Relaxed structures from a DFT study of these cases:
- Co(CO)3(NO) adsorbed on bare Co(0001)
- the reaction Co(CO)3(NO) → Co(CO)2(NO)* + CO* on bare Co(0001)
- the reaction Co(CO)3(NO) → Co(CO)3* + NO* on bare Co(0001)
- the reaction Co(CO)3(NO) → O* + C3CoNO3* on bare Co(0001)

They can include metastable forms and reference structures, such as a clean host or a free molecule. Learned potentials proposed many of the starting structures, and made any amorphous part.

A slab (C3Co65NO4, net moment 113.6 μB), relaxed in r2SCAN+rVV10 with the first 32 atoms held:
73
Lattice="9.8533 0 0 -4.9267 8.5332 0 0 0 25" pbc="T T F"
Co 0 1.422 6
Co 2.463 1.422 6
Co 4.927 1.422 6
Co 7.39 1.422 6
Co -1.232 3.556 6
Co 1.232 3.556 6
Co 3.695 3.556 6
Co 6.158 3.556 6
Co -2.463 5.689 6
Co 0 5.689 6
Co 2.463 5.689 6
Co 4.927 5.689 6
Co -3.695 7.822 6
Co -1.232 7.822 6
Co 1.232 7.822 6
Co 3.695 7.822 6
Co 1.232 0.711 8.001
Co 3.695 0.711 8.001
Co 6.158 0.711 8.001
Co 8.622 0.711 8.001
Co 0 2.844 8.001
Co 2.463 2.844 8.001
Co 4.927 2.844 8.001
Co 7.39 2.844 8.001
Co -1.232 4.978 8.001
Co 1.232 4.978 8.001
Co 3.695 4.978 8.001
Co 6.158 4.978 8.001
Co -2.463 7.111 8.001
Co 0 7.111 8.001
Co 2.463 7.111 8.001
Co 4.927 7.111 8.001
Co 2.443 1.419 10.035
Co -1.242 3.564 10.03
Co -2.468 5.7 10.048
Co 4.917 5.705 10.044
Co -1.233 7.819 10.045
Co 1.217 7.826 10.047
Co -0.013 1.408 10.103
Co 4.925 1.446 10.061
Co 7.404 1.418 10.065
Co 1.23 3.564 10.058
Co 3.717 3.558 10.052
Co 6.145 3.562 10.066
Co 0.013 5.679 10.096
Co 2.439 5.679 10.07
Co -3.702 7.845 10.085
Co 3.683 7.835 10.068
Co 3.691 0.685 11.938
Co 2.539 2.828 11.939
Co 7.363 2.858 11.945
Co 6.145 0.698 11.951
Co -0.041 2.882 11.977
Co -1.254 4.977 11.97
Co 3.673 5.012 11.953
Co 6.16 5.007 11.967
Co -2.479 7.132 11.977
Co -0.006 7.104 11.988
Co 2.444 7.105 11.962
Co 4.93 7.112 11.973
Co 8.563 0.679 12.115
Co 1.246 0.77 12.12
Co 4.95 2.84 12.084
Co 1.21 4.96 12.177
N 0.182 1.736 13.454
C 3.191 3.006 13.73
O 9.063 1.105 14.009
Co 1.355 3.085 13.999
C 0.955 4.972 14.082
O 4.264 2.987 14.26
O 0.68 5.736 14.922
C 1.306 2.892 15.742
O 1.287 2.779 16.876

A slab (C3Co65NO4, net moment 113.6 μB), relaxed in r2SCAN+rVV10 with the first 32 atoms held:
73
Lattice="9.8533 0 0 -4.9267 8.5332 0 0 0 25" pbc="T T F"
Co 0 1.422 6
Co 2.463 1.422 6
Co 4.927 1.422 6
Co 7.39 1.422 6
Co -1.232 3.556 6
Co 1.232 3.556 6
Co 3.695 3.556 6
Co 6.158 3.556 6
Co -2.463 5.689 6
Co 0 5.689 6
Co 2.463 5.689 6
Co 4.927 5.689 6
Co -3.695 7.822 6
Co -1.232 7.822 6
Co 1.232 7.822 6
Co 3.695 7.822 6
Co 1.232 0.711 8.001
Co 3.695 0.711 8.001
Co 6.158 0.711 8.001
Co 8.622 0.711 8.001
Co 0 2.844 8.001
Co 2.463 2.844 8.001
Co 4.927 2.844 8.001
Co 7.39 2.844 8.001
Co -1.232 4.978 8.001
Co 1.232 4.978 8.001
Co 3.695 4.978 8.001
Co 6.158 4.978 8.001
Co -2.463 7.111 8.001
Co 0 7.111 8.001
Co 2.463 7.111 8.001
Co 4.927 7.111 8.001
Co 4.923 1.417 10.037
Co 3.677 3.555 10.043
Co -2.467 5.691 10.03
Co 4.928 5.705 10.029
Co -3.698 7.842 10.039
Co -1.222 7.811 10.05
Co -0.001 1.447 10.078
Co 2.465 1.43 10.064
Co 7.386 1.436 10.058
Co 1.223 3.55 10.091
Co -1.229 3.55 10.096
Co 6.167 3.555 10.063
Co -0.003 5.684 10.083
Co 2.463 5.713 10.057
Co 1.22 7.806 10.105
Co 3.673 7.828 10.057
Co 4.912 2.827 11.942
Co 3.73 4.974 11.926
Co 6.118 5.002 11.945
Co 1.219 0.709 11.969
Co 3.706 0.659 11.953
Co 6.136 0.712 11.961
Co 8.629 0.738 11.961
Co 2.501 2.814 12.032
Co -1.368 4.977 12.007
Co 1.288 4.999 11.997
Co -2.471 7.118 11.957
Co 4.928 7.137 11.955
Co 7.345 2.819 12.051
Co -0.04 7.041 12.149
Co 2.502 7.153 12.081
Co 0.033 2.876 12.162
N 1.022 6.271 13.498
C 1.2 3.363 13.693
C -1.643 4.042 13.678
Co 0.042 4.766 13.993
O 2.008 6.888 14.029
O 2.145 2.842 14.23
O 7.345 3.372 14.185
C 0.039 4.805 15.746
O 0.049 4.8 16.887

A slab (C3Co65NO4, net moment 114.5 μB), relaxed in r2SCAN+rVV10 with the first 32 atoms held:
73
Lattice="9.8533 0 0 -4.9267 8.5332 0 0 0 25" pbc="T T F"
Co 0 1.422 6
Co 2.463 1.422 6
Co 4.927 1.422 6
Co 7.39 1.422 6
Co -1.232 3.556 6
Co 1.232 3.556 6
Co 3.695 3.556 6
Co 6.158 3.556 6
Co -2.463 5.689 6
Co 0 5.689 6
Co 2.463 5.689 6
Co 4.927 5.689 6
Co -3.695 7.822 6
Co -1.232 7.822 6
Co 1.232 7.822 6
Co 3.695 7.822 6
Co 1.232 0.711 8.001
Co 3.695 0.711 8.001
Co 6.158 0.711 8.001
Co 8.622 0.711 8.001
Co 0 2.844 8.001
Co 2.463 2.844 8.001
Co 4.927 2.844 8.001
Co 7.39 2.844 8.001
Co -1.232 4.978 8.001
Co 1.232 4.978 8.001
Co 3.695 4.978 8.001
Co 6.158 4.978 8.001
Co -2.463 7.111 8.001
Co 0 7.111 8.001
Co 2.463 7.111 8.001
Co 4.927 7.111 8.001
Co -0.004 1.426 10.061
Co 2.46 1.425 10.064
Co 4.922 1.423 10.067
Co 7.384 1.424 10.064
Co -1.236 3.559 10.062
Co 1.227 3.559 10.063
Co 3.691 3.559 10.06
Co 6.154 3.559 10.06
Co -2.468 5.693 10.064
Co -0.005 5.691 10.061
Co 2.459 5.692 10.063
Co 4.922 5.692 10.063
Co -3.7 7.825 10.063
Co -1.237 7.826 10.063
Co 1.227 7.827 10.065
Co 3.691 7.824 10.061
Co 1.225 0.715 11.985
Co 3.689 0.712 11.993
Co 6.159 0.715 11.998
Co 8.621 0.713 11.982
Co -0.003 2.848 11.986
Co 7.386 2.848 11.984
Co 2.462 2.851 11.984
Co 4.922 2.85 11.983
Co -1.236 4.98 11.988
Co 1.23 4.98 11.989
Co 3.691 4.98 11.99
Co 6.153 4.981 11.987
Co -2.468 7.115 11.986
Co -0.004 7.111 11.981
Co 2.461 7.111 11.985
Co 4.922 7.112 11.987
O 6.131 0.662 14.954
O 1.261 1.35 15.242
N 5.094 0.275 15.277
O -2.076 5.509 15.276
C 2.188 0.709 15.423
C -1.777 6.596 15.45
Co -1.287 8.277 15.819
C -1.389 8.264 17.594
O -1.428 8.267 18.734

A slab (C3Co65NO4, net moment 113.9 μB), relaxed in r2SCAN+rVV10 with the first 32 atoms held:
73
Lattice="9.8533 0 0 -4.9267 8.5332 0 0 0 25" pbc="T T F"
Co 0 1.422 6
Co 2.463 1.422 6
Co 4.927 1.422 6
Co 7.39 1.422 6
Co -1.232 3.556 6
Co 1.232 3.556 6
Co 3.695 3.556 6
Co 6.158 3.556 6
Co -2.463 5.689 6
Co 0 5.689 6
Co 2.463 5.689 6
Co 4.927 5.689 6
Co -3.695 7.822 6
Co -1.232 7.822 6
Co 1.232 7.822 6
Co 3.695 7.822 6
Co 1.232 0.711 8.001
Co 3.695 0.711 8.001
Co 6.158 0.711 8.001
Co 8.622 0.711 8.001
Co 0 2.844 8.001
Co 2.463 2.844 8.001
Co 4.927 2.844 8.001
Co 7.39 2.844 8.001
Co -1.232 4.978 8.001
Co 1.232 4.978 8.001
Co 3.695 4.978 8.001
Co 6.158 4.978 8.001
Co -2.463 7.111 8.001
Co 0 7.111 8.001
Co 2.463 7.111 8.001
Co 4.927 7.111 8.001
Co 4.934 1.423 10.04
Co -1.232 3.566 10.044
Co 6.155 3.562 10.043
Co 4.916 5.688 10.045
Co -3.697 7.83 10.049
Co -1.235 7.82 10.047
Co -0.017 1.422 10.067
Co 2.465 1.449 10.073
Co 7.402 1.418 10.067
Co 3.677 3.544 10.082
Co 1.247 3.551 10.116
Co -2.464 5.693 10.058
Co 0.007 5.678 10.077
Co 2.445 5.684 10.065
Co 1.227 7.82 10.054
Co 3.689 7.832 10.074
Co 1.253 0.717 11.95
Co 3.714 0.701 11.956
Co 6.152 0.714 11.956
Co -0.059 2.844 12.015
Co 4.948 2.839 11.962
Co 7.37 2.856 11.954
Co -1.242 4.981 11.986
Co 3.692 4.976 11.958
Co 6.154 4.984 11.97
Co -2.467 7.116 11.971
Co -0.01 7.127 11.975
Co 2.465 7.122 11.975
Co 4.935 7.102 11.966
Co 8.607 0.701 12.072
Co 1.22 5.036 12.121
Co 2.521 2.824 12.219
C -0.312 2.154 13.734
C 1.276 5.507 13.919
N 2.609 2.799 14.056
Co 0.988 3.527 14.06
O 8.948 1.295 14.315
O 1.405 6.363 14.71
O 3.393 2.437 14.868
C 0.639 3.629 15.778
O 0.394 3.695 16.89

A slab (C3Co65NO4, net moment 114.5 μB), relaxed in r2SCAN+rVV10 with the first 32 atoms held:
73
Lattice="9.8533 0 0 -4.9267 8.5332 0 0 0 25" pbc="T T F"
Co 0 1.422 6
Co 2.463 1.422 6
Co 4.927 1.422 6
Co 7.39 1.422 6
Co -1.232 3.556 6
Co 1.232 3.556 6
Co 3.695 3.556 6
Co 6.158 3.556 6
Co -2.463 5.689 6
Co 0 5.689 6
Co 2.463 5.689 6
Co 4.927 5.689 6
Co -3.695 7.822 6
Co -1.232 7.822 6
Co 1.232 7.822 6
Co 3.695 7.822 6
Co 1.232 0.711 8.001
Co 3.695 0.711 8.001
Co 6.158 0.711 8.001
Co 8.622 0.711 8.001
Co 0 2.844 8.001
Co 2.463 2.844 8.001
Co 4.927 2.844 8.001
Co 7.39 2.844 8.001
Co -1.232 4.978 8.001
Co 1.232 4.978 8.001
Co 3.695 4.978 8.001
Co 6.158 4.978 8.001
Co -2.463 7.111 8.001
Co 0 7.111 8.001
Co 2.463 7.111 8.001
Co 4.927 7.111 8.001
Co -0.004 1.425 10.06
Co 2.459 1.425 10.061
Co 4.922 1.424 10.062
Co 7.383 1.427 10.07
Co -1.238 3.555 10.068
Co 1.226 3.558 10.063
Co 3.69 3.559 10.06
Co 6.157 3.557 10.066
Co -2.469 5.692 10.062
Co -0.005 5.691 10.059
Co 2.459 5.692 10.063
Co 4.922 5.691 10.063
Co -3.7 7.824 10.062
Co -1.237 7.825 10.062
Co 1.227 7.826 10.064
Co 3.69 7.825 10.06
Co 1.228 0.71 11.984
Co 3.687 0.716 11.986
Co 6.151 0.707 11.993
Co 8.62 0.71 11.981
Co 0.001 2.846 11.989
Co 2.462 2.847 11.985
Co 4.919 2.848 11.98
Co 7.39 2.849 12.009
Co -1.233 4.982 11.981
Co 1.229 4.982 11.986
Co 3.692 4.98 11.99
Co 6.153 4.982 11.986
Co -2.466 7.114 11.986
Co -0.004 7.108 11.984
Co 2.461 7.113 11.987
Co 4.921 7.114 11.987
O 6.021 0.715 14.951
O 0.588 2.867 15.187
O -3.19 5.605 15.241
N 6.667 1.618 15.259
C -0.536 2.885 15.386
C 7.034 4.539 15.413
Co 7.575 2.877 15.788
C 7.639 2.961 17.564
O 7.659 2.994 18.704

A slab (C3Co65NO4, net moment 113.6 μB), relaxed in r2SCAN+rVV10 with the first 32 atoms held:
73
Lattice="9.8533 0 0 -4.9267 8.5332 0 0 0 25" pbc="T T F"
Co 0 1.422 6
Co 2.463 1.422 6
Co 4.927 1.422 6
Co 7.39 1.422 6
Co -1.232 3.556 6
Co 1.232 3.556 6
Co 3.695 3.556 6
Co 6.158 3.556 6
Co -2.463 5.689 6
Co 0 5.689 6
Co 2.463 5.689 6
Co 4.927 5.689 6
Co -3.695 7.822 6
Co -1.232 7.822 6
Co 1.232 7.822 6
Co 3.695 7.822 6
Co 1.232 0.711 8.001
Co 3.695 0.711 8.001
Co 6.158 0.711 8.001
Co 8.622 0.711 8.001
Co 0 2.844 8.001
Co 2.463 2.844 8.001
Co 4.927 2.844 8.001
Co 7.39 2.844 8.001
Co -1.232 4.978 8.001
Co 1.232 4.978 8.001
Co 3.695 4.978 8.001
Co 6.158 4.978 8.001
Co -2.463 7.111 8.001
Co 0 7.111 8.001
Co 2.463 7.111 8.001
Co 4.927 7.111 8.001
Co 0.012 1.418 10.042
Co 4.917 1.415 10.045
Co 7.405 1.422 10.033
Co -1.227 3.558 10.035
Co 3.693 3.562 10.039
Co 2.471 1.429 10.062
Co 1.227 3.579 10.063
Co 6.165 3.562 10.054
Co -2.465 5.701 10.088
Co -0.005 5.702 10.076
Co 2.441 5.692 10.097
Co 4.937 5.684 10.053
Co -3.675 7.816 10.075
Co -1.245 7.826 10.1
Co 1.241 7.817 10.055
Co 3.691 7.809 10.061
Co 6.177 0.746 11.928
Co 7.393 2.81 11.948
Co 4.911 2.851 11.94
Co 1.231 0.703 11.967
Co 8.646 0.706 11.96
Co 3.693 0.773 12.032
Co 0.009 2.833 11.966
Co 2.428 2.885 11.96
Co -1.279 4.874 12.002
Co 3.679 4.964 11.96
Co 6.114 4.96 12.026
Co 2.498 7.127 12.048
Co 4.961 7.112 11.961
Co 0.039 7.158 12.019
Co 1.164 4.992 12.153
Co -2.414 7.112 12.178
C 1.227 6.34 13.536
C -2.204 4.998 13.614
C -1.258 7.859 13.591
Co -0.681 6.109 14.045
O 3.684 0.376 14.197
O 2.111 6.821 14.219
O 6.701 4.634 14.254
N -0.58 6.049 15.671
O -0.467 6.079 16.812

A slab (C3Co65NO4, net moment 113.5 μB), relaxed in r2SCAN+rVV10 with the first 32 atoms held:
73
Lattice="9.8533 0 0 -4.9267 8.5332 0 0 0 25" pbc="T T F"
Co 0 1.422 6
Co 2.463 1.422 6
Co 4.927 1.422 6
Co 7.39 1.422 6
Co -1.232 3.556 6
Co 1.232 3.556 6
Co 3.695 3.556 6
Co 6.158 3.556 6
Co -2.463 5.689 6
Co 0 5.689 6
Co 2.463 5.689 6
Co 4.927 5.689 6
Co -3.695 7.822 6
Co -1.232 7.822 6
Co 1.232 7.822 6
Co 3.695 7.822 6
Co 1.232 0.711 8.001
Co 3.695 0.711 8.001
Co 6.158 0.711 8.001
Co 8.622 0.711 8.001
Co 0 2.844 8.001
Co 2.463 2.844 8.001
Co 4.927 2.844 8.001
Co 7.39 2.844 8.001
Co -1.232 4.978 8.001
Co 1.232 4.978 8.001
Co 3.695 4.978 8.001
Co 6.158 4.978 8.001
Co -2.463 7.111 8.001
Co 0 7.111 8.001
Co 2.463 7.111 8.001
Co 4.927 7.111 8.001
Co 0.002 1.421 10.04
Co 7.38 1.43 10.047
Co 3.689 3.545 10.023
Co -3.68 7.831 10.023
Co 3.68 7.809 10.039
Co 2.479 1.412 10.061
Co 4.919 1.412 10.066
Co -1.242 3.553 10.055
Co 1.231 3.568 10.068
Co 6.146 3.578 10.087
Co -2.49 5.687 10.082
Co -0.001 5.683 10.067
Co 2.437 5.69 10.094
Co 4.917 5.69 10.051
Co -1.226 7.826 10.069
Co 1.246 7.812 10.082
Co 2.454 2.821 11.944
Co 4.973 7.19 11.927
Co 1.219 0.73 11.965
Co 6.173 0.696 11.978
Co 8.611 0.716 11.953
Co -0.019 2.84 11.961
Co 4.92 2.841 11.964
Co 7.377 2.84 11.982
Co 3.681 4.91 11.968
Co -1.25 4.971 11.966
Co -2.47 7.109 11.976
Co 0.004 7.117 11.971
Co 3.704 0.704 12.113
Co 1.162 4.95 12.117
Co 2.536 7.108 12.097
Co 6.144 4.98 12.154
N 2.868 5.714 13.453
C 3.622 0.697 13.855
Co 4.621 5.992 13.857
O 1.807 5.26 14.012
C 6.197 4.946 14.056
O 6.791 4.473 14.945
O 3.565 0.691 15.003
C 4.844 7.076 15.225
O 5.007 7.824 16.073

A slab (C3Co65NO4, net moment 113.7 μB), relaxed in r2SCAN+rVV10 with the first 32 atoms held:
73
Lattice="9.8533 0 0 -4.9267 8.5332 0 0 0 25" pbc="T T F"
Co 0 1.422 6
Co 2.463 1.422 6
Co 4.927 1.422 6
Co 7.39 1.422 6
Co -1.232 3.556 6
Co 1.232 3.556 6
Co 3.695 3.556 6
Co 6.158 3.556 6
Co -2.463 5.689 6
Co 0 5.689 6
Co 2.463 5.689 6
Co 4.927 5.689 6
Co -3.695 7.822 6
Co -1.232 7.822 6
Co 1.232 7.822 6
Co 3.695 7.822 6
Co 1.232 0.711 8.001
Co 3.695 0.711 8.001
Co 6.158 0.711 8.001
Co 8.622 0.711 8.001
Co 0 2.844 8.001
Co 2.463 2.844 8.001
Co 4.927 2.844 8.001
Co 7.39 2.844 8.001
Co -1.232 4.978 8.001
Co 1.232 4.978 8.001
Co 3.695 4.978 8.001
Co 6.158 4.978 8.001
Co -2.463 7.111 8.001
Co 0 7.111 8.001
Co 2.463 7.111 8.001
Co 4.927 7.111 8.001
Co 2.461 1.424 10.037
Co 4.928 1.421 10.038
Co 3.686 3.555 10.046
Co 6.162 3.556 10.047
Co -2.468 5.695 10.03
Co 4.915 5.687 10.039
Co -3.701 7.823 10.037
Co -0.018 1.416 10.065
Co 7.388 1.413 10.074
Co -1.224 3.562 10.059
Co 1.224 3.563 10.059
Co 0.001 5.707 10.099
Co 2.448 5.692 10.077
Co -1.218 7.812 10.071
Co 1.216 7.813 10.093
Co 3.678 7.831 10.07
Co 3.676 0.73 11.945
Co -2.478 7.126 11.948
Co 4.935 7.09 11.947
Co 1.271 0.692 11.953
Co 8.647 0.706 12.042
Co 6.138 0.78 12.026
Co 0.013 2.803 12.011
Co 2.477 2.844 11.97
Co 4.926 2.86 11.956
Co 7.373 2.866 11.969
Co -1.306 4.978 12.025
Co 3.7 4.967 11.966
Co 6.147 4.986 11.958
Co 2.523 7.093 12.044
Co 1.258 4.907 12.076
Co -0.045 7.144 12.246
N -0.057 5.571 13.139
O 1.359 7.944 13.21
C -0.484 2.181 13.728
Co -0.137 4.005 14.104
O 8.999 1.179 14.265
C 1.236 3.794 15.191
C -1.434 4.26 15.275
O 2.111 3.657 15.911
O -2.261 4.42 16.044

A slab (C3Co65NO4, net moment 115 μB), relaxed in r2SCAN+rVV10 with the first 32 atoms held:
73
Lattice="9.8533 0 0 -4.9267 8.5332 0 0 0 25" pbc="T T F"
Co 0 1.422 6
Co 2.463 1.422 6
Co 4.927 1.422 6
Co 7.39 1.422 6
Co -1.232 3.556 6
Co 1.232 3.556 6
Co 3.695 3.556 6
Co 6.158 3.556 6
Co -2.463 5.689 6
Co 0 5.689 6
Co 2.463 5.689 6
Co 4.927 5.689 6
Co -3.695 7.822 6
Co -1.232 7.822 6
Co 1.232 7.822 6
Co 3.695 7.822 6
Co 1.232 0.711 8.001
Co 3.695 0.711 8.001
Co 6.158 0.711 8.001
Co 8.622 0.711 8.001
Co 0 2.844 8.001
Co 2.463 2.844 8.001
Co 4.927 2.844 8.001
Co 7.39 2.844 8.001
Co -1.232 4.978 8.001
Co 1.232 4.978 8.001
Co 3.695 4.978 8.001
Co 6.158 4.978 8.001
Co -2.463 7.111 8.001
Co 0 7.111 8.001
Co 2.463 7.111 8.001
Co 4.927 7.111 8.001
Co 2.464 1.421 10.03
Co 4.923 1.423 10.037
Co -2.471 5.689 10.037
Co -0.003 5.695 10.03
Co -3.702 7.82 10.037
Co 1.228 7.823 10.037
Co -0.007 1.436 10.1
Co 7.396 1.429 10.1
Co -1.227 3.548 10.099
Co 6.169 3.543 10.057
Co 1.229 3.558 10.085
Co 3.687 3.569 10.082
Co 2.467 5.681 10.082
Co 4.915 5.686 10.069
Co -1.241 7.82 10.051
Co 3.686 7.844 10.059
Co 1.258 0.685 11.953
Co 3.701 0.707 11.957
Co 6.135 0.7 11.957
Co 2.465 2.788 12.009
Co 4.929 2.846 11.976
Co -1.242 5.016 11.954
Co 1.183 5.01 12.012
Co 6.155 4.962 11.968
Co -2.479 7.104 11.967
Co -0.002 7.121 11.958
Co 2.464 7.116 11.978
Co 4.909 7.12 11.969
Co 8.634 0.724 12.126
Co 7.406 2.85 12.125
Co 3.702 4.984 12.101
Co 0.026 2.861 12.18
N 8.615 2.135 13.394
Co 2.279 4.156 13.948
O 8.618 2.131 14.6
C 2.271 2.548 14.688
C 0.882 4.954 14.685
C 3.671 4.955 14.697
O 2.25 1.563 15.274
O 0.019 5.429 15.271
O 4.512 5.436 15.312

A slab (C3Co65NO4, net moment 114 μB), relaxed in r2SCAN+rVV10 with the first 32 atoms held:
73
Lattice="9.8533 0 0 -4.9267 8.5332 0 0 0 25" pbc="T T F"
Co 0 1.422 6
Co 2.463 1.422 6
Co 4.927 1.422 6
Co 7.39 1.422 6
Co -1.232 3.556 6
Co 1.232 3.556 6
Co 3.695 3.556 6
Co 6.158 3.556 6
Co -2.463 5.689 6
Co 0 5.689 6
Co 2.463 5.689 6
Co 4.927 5.689 6
Co -3.695 7.822 6
Co -1.232 7.822 6
Co 1.232 7.822 6
Co 3.695 7.822 6
Co 1.232 0.711 8.001
Co 3.695 0.711 8.001
Co 6.158 0.711 8.001
Co 8.622 0.711 8.001
Co 0 2.844 8.001
Co 2.463 2.844 8.001
Co 4.927 2.844 8.001
Co 7.39 2.844 8.001
Co -1.232 4.978 8.001
Co 1.232 4.978 8.001
Co 3.695 4.978 8.001
Co 6.158 4.978 8.001
Co -2.463 7.111 8.001
Co 0 7.111 8.001
Co 2.463 7.111 8.001
Co 4.927 7.111 8.001
Co 1.215 3.549 10.049
Co 6.156 3.548 10.049
Co 3.696 3.565 10.032
Co -2.473 5.683 10.04
Co -0.016 5.695 10.041
Co 4.922 5.683 10.047
Co -3.712 7.819 10.03
Co -0.007 1.426 10.132
Co 2.456 1.419 10.078
Co 4.908 1.414 10.067
Co 7.395 1.415 10.062
Co -1.214 3.547 10.084
Co 2.454 5.704 10.054
Co -1.242 7.836 10.07
Co 1.234 7.812 10.067
Co 3.683 7.828 10.065
Co 2.473 2.92 11.947
Co 4.921 7.096 11.945
Co 1.244 0.61 12.039
Co 6.152 0.712 11.958
Co 4.908 2.854 11.97
Co 7.362 2.87 11.956
Co -1.233 4.987 11.962
Co 1.214 4.981 11.951
Co 3.682 4.988 11.963
Co 6.152 4.983 11.966
Co -2.462 7.093 11.958
Co -0.008 7.098 11.968
Co 3.74 0.689 12.111
Co 8.553 0.725 12.088
Co 2.465 7.106 12.102
Co -0.017 2.865 12.177
N 0.681 1.385 13.554
O -0.567 1.684 13.805
C 2.597 7.16 13.845
Co 2.4 1.59 13.898
C 4.055 0.718 14.033
O 4.84 0.316 14.801
O 2.693 7.18 14.989
C 2.643 2.726 15.199
O 2.822 3.522 16
